Computed values

| Compound | Symmetry | Functional | Result |
|---|---|---|---|
| KLuSiS4 | P21 | r2SCAN shifted to the HSE06 gap | refractive index n (λ → ∞) 2.14; high-frequency relative permittivity 4.56; index of refraction at 589 nm 2.21; zero-frequency electronic birefringence Δn(0) 0.090; Δn(589 nm) 0.105; Abbe's number 22 |
| Na2AgNiO4 | P2/m | r2SCAN+U shifted to the HSE06 gap | refractive index n (λ → ∞) 2.43; high-frequency relative permittivity 5.90; index of refraction at 589 nm 3.10; zero-frequency electronic birefringence Δn(0) 0.802; Δn(589 nm) 1.264; direct absorption onset at α = 1 μm⁻¹ 1.93 eV |
| GdAuOSe | Cmme | r2SCAN shifted to the HSE06 gap | refractive index n (λ → ∞) 2.92; high-frequency relative permittivity 8.50; index of refraction at 589 nm 3.41; zero-frequency electronic birefringence Δn(0) 0.168; Δn(589 nm) 0.692; direct absorption onset at α = 1 μm⁻¹ 1.94 eV |
| Hg2PBr | Pmma | r2SCAN+rVV10 shifted to the HSE06 gap | refractive index n (λ → ∞) 2.64; high-frequency relative permittivity 6.97; index of refraction at 589 nm 3.10; zero-frequency electronic birefringence Δn(0) 0.451; Δn(589 nm) 1.076; direct absorption onset at α = 1 μm⁻¹ 2.12 eV |